First-principles data

r²SCAN run on ordered Zr₀.₅Ti₀.₅N in R3̄m, no. 166 (remark: doubtful: it includes the strain energy of another functional's geometry) finished: energy relative to the C2/m structure = -10.53 meV/atom
LDA run on tetragonal rutile tin dioxide finished: electron effective mass = 0.19 electron masses; vs experimental value: electron mass = 0.3 m_e (density-of-states)
SevenNet-l3i5 (machine-learned potential) run on Ti2PbSnO6 in R-3 (remark: without LO-TO splitting) finished: highest zone-center phonon = 616 cm⁻¹
WC run on HfZr2TiN4 in P2/m, +3.6% biaxial strain in the (001) plane finished: density of states within about 0.2 eV of the Fermi level = 0.382 states/eV per atom
PBEsol run on Sr₂BiTaO₆ in R3̄, no. 148, +1% (0001) biaxial strain finished: strain normal to the (0001) plane = -0.835 %
LDA run on Cd₂HgF₆ in C2/m, no. 12 finished: highest zone-centre vibration of the computed cell = 400.6 cm⁻¹, energy relative to the Immm order = -0.130 meV/atom
PBE run on α-NaFeO2-type NaInO2 in R-3m, on the lattice of CuInO2 finished: lowest optical phonon at the zone centre (negative if imaginary) = -195.0 cm⁻¹
AM05 run on Co3Si2 in P-6m2 finished: magnetic moment = 0.17 μB per atom
WC run on ordered PbS₀.₅Se₀.₅ in P4/nmm, no. 129 (remark: doubtful: the gap is so narrow that the bands may be inverted) finished: electron effective mass = 0.12 electron masses
PBEsol run on Mg3SSe2 in Imm2 finished: calculated smallest direct gap = 2.535 eV
PBEsol run on HfWTi₂O₈ in C222, no. 21 finished: magnetic moment = 0.13 μB per atom
PBEsol run on MgZn₂O₃ in P3m1, no. 156, +0.75% (101̄0) biaxial strain finished: hole mass (harmonic mean over directions) = 0.724 m_e, energy relative to the unstrained cell = 0.667 meV/atom, mean in-plane stress, positive in tension = 1.343 GPa